DFT results

[PBEsol on HSE06 geometries] alpha-Al2O3 (R-3c), As on O's site, charge 0, spin 1/2, about C2 symmetry, nucleus: Al with 6 O at 1.86 to 1.97 Å, 4.72 Å from the atom with the most spin, mean of 2 alike (remark: the isotropic part lacks core polarization): isotropic ²⁷Al hyperfine coupling a = 16.6 MHz, axial ²⁷Al hyperfine coupling b (A∥ = a + 2b) = 1.56 MHz
[PBEsol on HSE06 geometries] wurtzite AlN, P at the Al position (P_{Al}), charge -1, spin 1/2, about Cs symmetry, nucleus: Al with 4 N at 1.82 to 1.91 Å, 3.5 Å from the atom with the most spin, mean of 2 alike (remark: this charge is never the stable one; the isotropic part lacks core polarization): isotropic ²⁷Al hyperfine coupling a = -5.95 MHz, axial ²⁷Al hyperfine coupling b (A∥ = a + 2b) = -0.48 MHz